Simulation summary

When HfSeTe in P3m1 is calculated with PBE+D3(BJ), the mean density of states in a window of roughly ±0.4 eV centred on EF is 0.217 states/eV per atom.
When a neutral missing B atom (site 1 of 3) in ThTiB4 in Cmmm (supercell size: 24 atoms) is calculated with r2SCAN meta-GGA, the mean density of states in a window of roughly ±0.4 eV centred on EF is 0.356 states/eV per atom.
When a Bi atom occupying a Sb lattice site in A15 Ti3Sb (1 out of 8) is calculated with DFT (PBEsol), the mean density of states in a window of roughly ±0.4 eV centred on EF is 1.516 states/eV per atom.
When a Co atom occupying a Pt lattice site in B19 TiPt in Pmma (1 out of 16) is calculated with DFT (PBE), the mean density of states in a window of roughly ±0.4 eV centred on EF is 1.042 states/eV per atom.
When RuSi2 in Fm-3m is calculated with WC, the mean density of states in a window of roughly ±0.4 eV centred on EF is 0.634 states/eV per atom.
We ran r2SCAN meta-GGA on NbV3O8 in Cmmm and found that its mean density of states in a window of roughly ±0.4 eV centred on EF is 0.398 states/eV per atom, its spin polarisation near the Fermi level is 99.95 % and its highest spin magnetic moment among all atomic sites is 1.109 Bohr magnetons.
We ran AM05 on a neutral interstitial C atom in ThZn4 in I4/mmm (biaxial ε∥ = -1.5% on (001), 25 atoms/cell) and found that its mean density of states in a window of roughly ±0.4 eV centred on EF is 0.476 states/eV per atom.
When PtCu2Al6 in P-3m1 is calculated with revTPSS, the mean density of states in a window of roughly ±0.4 eV centred on EF is 0.299 states/eV per atom.
We ran DFT (PBEsol) on a Cu atom occupying a Ni lattice site in CrB-type NiB (x_Cu = 25%) and found that its mean density of states in a window of roughly ±0.4 eV centred on EF is 0.361 states/eV per atom.
When a two-dimensional structure of WSnS3Se is calculated with WC, the mean density of states in a window of roughly ±0.4 eV centred on EF is 0.343 states/eV per atom.
We ran DFT (PBEsol) on a neutral missing Nb atom in TiNbC in P3m1 (supercell size: 27 atoms) and found that its mean density of states in a window of roughly ±0.4 eV centred on EF is 0.827 states/eV per atom.
When neutral interstitial Mg in Cd3MgSe4 in R-3m (supercell size: 32 atoms) is calculated with DFT (PBEsol), the mean density of states in a window of roughly ±0.4 eV centred on EF is 0.087 states/eV per atom.
We ran optB88-vdW on a Zr atom occupying a Ta lattice site in TaNbCr4 in F-43m (1 out of 4) and found that its mean density of states in a window of roughly ±0.4 eV centred on EF is 1.087 states/eV per atom.
When W2Ta2S3Te5 in P3m1 is calculated with r2SCAN meta-GGA, the mean density of states in a window of roughly ±0.4 eV centred on EF is 0.490 states/eV per atom.
We ran DFT (PBE) on a Ge atom occupying a Ga lattice site in InGaSe3 in R3c (x_Ge = 12.5%) and found that its mean density of states in a window of roughly ±0.4 eV centred on EF is 0.097 states/eV per atom.
When a Co atom occupying a Fe lattice site in FePtNi in P3m1 (doped with 25% cobalt and biaxially strained by -1% in the (0001) plane) is calculated with DFT (PBE), the mean density of states in a window of roughly ±0.4 eV centred on EF is 0.964 states/eV per atom, the spin polarisation near the Fermi level is -58.40 %, the net spin magnetization integrated over the cell is 14.04 Bohr magnetons and the highest spin magnetic moment among all atomic sites is 2.864 Bohr magnetons.